Calculated properties

Crystal; Space group; Functional; Result
hexagonal CoTa₃S₆; P6₃22; r2SCAN+rVV10; total magnetic moment per atom 0.0 μB per atom
monoclinic Th₄SiAs₃; P2/c; r2SCAN+rVV10; "density 9.04 g/cm^3; signed distance to the hull of all other phases (positive above) -1 meV atom⁻¹; cohesion energy 6.30 eV/atom; N(E_F) 0.54 per eV per atom"